Computed values

Crystal & Space group & Functional & Compression modulus [GPa] \\
\hline
Fe7Co2 & P-3m1 & r²SCAN & 195 \\
LiHgVO$_4$ & Cmcm, orthorhombic & r2SCAN+rVV10 & 70 \\